{"formula": "Ta2AlC", "sg": "P63/mmc", "case": "Li migration by the vacancy mechanism, on Al's site, paired with a vacancy of Al", "xc": "DFT-r2SCAN", "remark": "not checked against measurements", "solute–vacancy binding enthalpy at 0 K (positive when the pair is bound) [eV]": -0.16}
{"formula": "ditantalum nitride", "sg": "P-31m", "case": "iron diffusion via vacancies, replacing tantalum, with a tantalum-site vacancy as its partner", "xc": "DFT-r2SCAN", "remark": "not checked against measurements", "solute–vacancy binding enthalpy at 0 K (positive when the pair is bound) [eV]": 0.23}
{"formula": "RuTi intermetallic", "sg": "Pm-3m", "case": "gold diffusion via vacancies, replacing titanium, with a titanium-site vacancy as its partner", "xc": "optB86b-vdW on r2SCAN geometries", "remark": "not checked against measurements; may not be converged with the cell's size", "solute–vacancy binding enthalpy at 0 K (positive when the pair is bound) [eV]": -0.42}
{"formula": "ScAl intermetallic", "sg": "Pm-3m", "case": "gold diffusion via vacancies, replacing scandium, with a scandium-site vacancy as its partner", "xc": "PBEsol on r2SCAN geometries", "remark": "not checked against measurements", "solute–vacancy binding enthalpy at 0 K (positive when the pair is bound) [eV]": 0.13}